Simulation summary

Task: estimate the r2SCAN+U+rVV10 result for KTlFe2I8 (space group C2/m).
Answer: principal component of the electric field gradient at the iron site -0.77 ×10²¹ V/m² and asymmetry parameter of the electric field gradient at Fe 0.22

Task: estimate the DFT (r2SCAN) result for strontium zinc hydride (Sr2ZnH6) (space group No. 164).
Answer: principal component of the electric field gradient at the strontium site -0.68 ×10²¹ V/m², asymmetry parameter of the electric field gradient at Sr 0.00, Sr quadrupolar coupling constant C_Q (absolute value) 5.03 MHz, highest Sr NQR frequency 0.839 MHz, principal component of the electric field gradient at the zinc site 1.37 ×10²¹ V/m² and asymmetry parameter of the electric field gradient at Zn 0.00

Q: What does DFT (r2SCAN) give for zirconium rhodium tin silicide (Zr3Rh9Sn3Si2) (space group No. 189)?
A: The principal component of the electric field gradient at the zirconium site is 3.06 ×10²¹ V/m², the asymmetry parameter of the electric field gradient at Zr is 0.33, the Zr quadrupolar coupling constant C_Q (absolute value) is 13.0 MHz, the highest Zr NQR frequency is 3.82 MHz, the principal component of the electric field gradient at the tin site is -3.12 ×10²¹ V/m² and the asymmetry parameter of the electric field gradient at Sn is 0.82.

Task: estimate the DFT (r2SCAN) result for the Mg-Sn compound Mg3Sn2 (space group No. 167).
Answer: principal component of the electric field gradient at the magnesium site 1.26 ×10²¹ V/m², asymmetry parameter of the electric field gradient at Mg 0.34, Mg quadrupolar coupling constant C_Q (absolute value) 6.07 MHz, highest Mg NQR frequency 1.78 MHz, principal component of the electric field gradient at the tin site 19.8 ×10²¹ V/m² and asymmetry parameter of the electric field gradient at Sn 0.00

Q: What does DFT (r2SCAN) give for the Mg-Ag-Ga compound Mg2Ag3Ga2 (space group No. 12)?
A: The principal component of the electric field gradient at the magnesium site is -0.93 ×10²¹ V/m², the asymmetry parameter of the electric field gradient at Mg is 0.51, the Mg quadrupolar coupling constant C_Q (absolute value) is 4.48 MHz, the highest Mg NQR frequency is 1.28 MHz, the principal component of the electric field gradient at the gallium site is 1.49 ×10²¹ V/m² and the asymmetry parameter of the electric field gradient at Ga is 0.96.

Task: estimate the DFT (r2SCAN) result for barium platinum boride (BaPt2B) (space group No. 46).
Answer: principal component of the electric field gradient at the barium site 11.6 ×10²¹ V/m², asymmetry parameter of the electric field gradient at Ba 0.20, Ba quadrupolar coupling constant C_Q (absolute value) 66.0 MHz, highest Ba NQR frequency 33.2 MHz, principal component of the electric field gradient at the boron site -1.25 ×10²¹ V/m² and asymmetry parameter of the electric field gradient at B 0.19

Q: What does DFT (r2SCAN) give for cerium palladium silicide (Ce2Pd21Si6) (space group No. 225)?
A: The principal component of the electric field gradient at the cerium site is 0.00 ×10²¹ V/m², the principal component of the electric field gradient at the silicon site is 1.94 ×10²¹ V/m² and the asymmetry parameter of the electric field gradient at Si is 0.00.

Task: estimate the DFT (r2SCAN) result for KSb3O4Br2 (space group No. 38).
Answer: principal component of the electric field gradient at the potassium site 1.07 ×10²¹ V/m², asymmetry parameter of the electric field gradient at K 0.79, K quadrupolar coupling constant C_Q (absolute value) 1.56 MHz, highest K NQR frequency 0.859 MHz, principal component of the electric field gradient at the oxygen site -8.26 ×10²¹ V/m² and asymmetry parameter of the electric field gradient at O 0.23